Within r2SCAN+U, orthorhombic MgCu3O4 (No. 25) (remark: not an altermagnet) is found to have a spin polarisation of a current along its best direction of 0.00 %, a largest altermagnetic splitting of 0.00 eV and a mean altermagnetic splitting of 0.000 eV.
Within r2SCAN+U, monoclinic NiFeO4H2 (No. 9) (remark: not an altermagnet) is found to have a spin polarisation of a current along its best direction of 0.00 %, a largest altermagnetic splitting of 0.00 eV and a mean altermagnetic splitting of 0.000 eV.
cubic Mo2ZnO4 (No. 227) was studied in r2SCAN+U (remark: not an altermagnet), where its spin polarisation of a current along its best direction equals 0.00 %, its largest altermagnetic splitting equals 0.00 eV and its mean altermagnetic splitting equals 0.000 eV.
Within r2SCAN, monoclinic HgCuO2 (No. 14) is found to have a spin polarisation of a current along its best direction of 0.00 %, a largest altermagnetic splitting of 0.00 eV, a mean altermagnetic splitting of 0.000 eV and a lead of the best altermagnetic order over the best other of -5.3 meV per magnetic atom.
tetragonal RuTi2O6 (No. 113) was studied in r2SCAN+U (remark: not an altermagnet, but too close in energy to one to be ranked), where its spin polarisation of a current along its best direction equals 0.00 %, its largest altermagnetic splitting equals 0.00 eV and its mean altermagnetic splitting equals 0.000 eV.
Y2MnFeO6 (P21/c) was studied in r2SCAN (remark: not an altermagnet), where its spin polarisation of a current along its best direction equals 0.00 %, its largest altermagnetic splitting equals 0.00 eV and its mean altermagnetic splitting equals 0.000 eV.
Within r2SCAN, orthorhombic Fe2Tb3Si3 (No. 63) is found to have a spin polarisation of a current along its best direction of 0.00 %, a largest altermagnetic splitting of 0.00 eV, a mean altermagnetic splitting of 0.000 eV and a lead of the best altermagnetic order over the best other of -60.7 meV per magnetic atom.
Within r2SCAN+U, triclinic MnCoF6 (No. 2) (remark: not an altermagnet) is found to have a spin polarisation of a current along its best direction of 0.00 %, a largest altermagnetic splitting of 0.00 eV and a mean altermagnetic splitting of 0.000 eV.
Within r2SCAN, monoclinic RuHfCa2O6 (No. 9) (remark: not an altermagnet) is found to have a spin polarisation of a current along its best direction of 0.00 %, a largest altermagnetic splitting of 0.00 eV and a mean altermagnetic splitting of 0.000 eV.
Within r2SCAN+U, tetragonal MnCeCl6 (No. 102) (remark: not an altermagnet) is found to have a spin polarisation of a current along its best direction of 0.00 %, a largest altermagnetic splitting of 0.00 eV and a mean altermagnetic splitting of 0.000 eV.
Ni3VO4(AsO4) (C2/m) was studied in r2SCAN+U, where its spin polarisation of a current along its best direction equals 0.00 %, its largest altermagnetic splitting equals 0.00 eV and its mean altermagnetic splitting equals 0.000 eV.
Within r2SCAN, orthorhombic VFeCuO5 (No. 62) (remark: not an altermagnet) is found to have a spin polarisation of a current along its best direction of 0.00 %, a largest altermagnetic splitting of 0.00 eV and a mean altermagnetic splitting of 0.000 eV.